First-principles data

CuSc2Ge2 [P4/mbm] by r2SCAN => unscreened Drude plasma energy 3.67 eV, position of the lowest plasmon resonance 16.26 eV, solar absorptance αs (opaque) 49 %, luminous transmittance T_lum for a 10 nm thin film 27 %, width of the energy range where the principal components of Re ε differ in sign 0.00 eV, mean ε2 over 800–2500 nm (interband only, no Drude term) 25
Sn2RuNiNb2 [I-42d] by r2SCAN => average Bader volume per Nb atom 15.9 Å3, average Bader volume per Ni atom 16.2 Å3, average Bader volume per Ru atom 21.0 Å3, average Bader volume per Sn atom 21.7 Å3
C10H26Cu3N4O20 [P-1] by r²SCAN+U+rVV10 => saturation magnetization 0.021 T
Zn9Mg2Ca [R-3m] by r2SCAN => ρλ product along the least favorable axis 16.0 ×10⁻¹⁶ Ω m²